Q: What does r²SCAN give for Zn3FeHf4 (P4/mmm)?
A: The C11 is 179 GPa, the C12 is 102 GPa, the C13 is 104 GPa, the C33 is 165 GPa, the C44 is 72.6 GPa and the C66 is 80.6 GPa.